Computed values

With DFT-r2SCAN, we obtain for LaY (R3m) a magnetic moment per atom of 0.1 μ_B/atom.
Calculations on Cd1 Mg2 O3 (P$\bar{3}$m1) with DFT-HSE06 yield a magnetic moment per atom of 0.0 μ_B/atom.
With DFT-r2SCAN, we obtain for P2 Pt3 S8 (P$\bar{3}$m1) a magnetic moment per atom of 0.0 μ_B/atom.
Calculations on Al8 Bi1 In3 Sb12 (P1) with HSEsol yield a magnetic moment per atom of 0.0 μ_B/atom.
With DFT-r2SCAN, we obtain for Zr4InC2 (Cmcm) a magnetic moment per atom of 0.0 μ_B/atom.
Calculations on chalcopyrite magnesium germanium diphosphide with DFT-r2SCAN yield a magnetic moment per atom of 0.0 μ_B/atom.
Calculations on ordered SnTe$_{0.0625}$S$_{1.9375}$ (R3m) with r²SCANh yield a magnetic moment per atom of 0.0 μ_B/atom.
Calculations on Ba1 Co1 La2 O5 (P4/mbm) with DFT-r2SCAN yield a magnetic moment per atom of 0.1 μ_B/atom.
With r²SCANh, we obtain for YBi3Si6O18 (P3) a magnetic moment per atom of 0.0 μ_B/atom.
With DFT-r2SCAN, we obtain for Cu3 La2 Zn2 (Cmcm) a magnetic moment per atom of 0.0 μ_B/atom.
With r²SCAN+D4, we obtain for S3 Sb1 Sc1 (Pnma) a magnetic moment per atom of 0.0 μ_B/atom.
Calculations on Ag2 Ca2 Hg1 (C2/m) with DFT-PBEsol yield a magnetic moment per atom of 0.0 μ_B/atom.